DFT results

| Formula | Case | Theory | Remark | Shortest bond from adsorbate O to surface Mo [Å] | Shortest bond from adsorbate C to surface Mo [Å] | Longest O-C bond length within the adsorbate [Å] |
|---|---|---|---|---|---|---|
| CO$_2$ on the (110) surface of molybdenum precovered with 5.3 carbon atoms per nm² | 1.12 nm² of surface per periodic cell | rev-vdW-DF2 | the surface itself rearranges; the layer has a lower arrangement that the search missed | 2.02 | 2.16 | 1.36 |